Simulation summary

Compound & Symmetry & Theory & Average electronic part of the relative permittivity & Long-wavelength refractive index n∞ averaged over polarisation directions & ne − no \\
\hline
Ba6HfO8 & Fm-3m & AK13 & 3.441 & 1.855 & 0.000 \\
Na2LiRhH6 & P-3m1 & PBEsol & 3.275 & 1.810 & 0.019 \\